transition-state theory on r2SCAN+rVV10 predicts that the reaction Si-N + NH3 → Si-NH2 + H-N of one molecule with one Si-N bond in hydrogenated amorphous silicon carbonitride (SiCN:H) with 39% H (modelled as Si36N22C28H54) (at one 1.77 Å bond picked as typical, with the attacked Si bonded to 1 N and 3 C, and the leaving N to 3 Si at angles of 113° and 119° to the bond) (remark: not checked against measurements; the glass is a bond-switching model; rough, as the saddle's unstable mode wasn't resolved; no tunnelling or back reaction) has a log10 of the prefactor in s⁻¹ (including the zero-point term, 900 °C) of 10.2. transition-state theory on r2SCAN+rVV10 gives the reaction Si-O + HF → Si-F + H-O of one molecule with one Si-O bond in porous organosilicate glass (SiCOH) with two methyl groups to three Si (modelled as Si27C18O45H54) (at one 1.62 Å bond picked for a low transition state, with the attacked Si bonded to 3 O and 1 C, and the leaving O to 2 Si at an angle of 136° to the bond) (remark: not checked against measurements; the glass is a bond-switching model; the highest of 2 saddles; no tunnelling or back reaction) a log10 of the prefactor in s⁻¹ (including the zero-point term, 900 °C) of 12.1. transition-state theory on r2SCAN+rVV10 gives the reaction Si-CH3 + NH3 → Si-NH2 + CH4 of one molecule with one Si-CH3 bond in a-SiC:H with 42 at.% H (modeled as Si40C44H60) (at one 1.85 Å bond picked for a low transition state, with the attacked Si bonded to 4 C, and the leaving C to 3 H and 1 Si at angles of 105°, 111° and 116° to the bond) (remark: not checked against measurements; the glass is a bond-switching model; no tunnelling or back reaction) a log10 of the prefactor in s⁻¹ (including the zero-point term, 25 °C) of 13.5, a log10 of the rate constant in s⁻¹ (once the molecule is beside the bond, 400 °C) of -2.4, a log10 of the rate per bond in s⁻¹ (in equilibrium with the gas at 1 bar, 400 °C) of -8.1, a log10 of the prefactor in s⁻¹ (including the zero-point term, 400 °C) of 12.5, a log10 of the rate constant in s⁻¹ (once the molecule is beside the bond, 900 °C) of 3.6 and a log10 of the rate per bond in s⁻¹ (in equilibrium with the gas at 1 bar, 900 °C) of -2.3.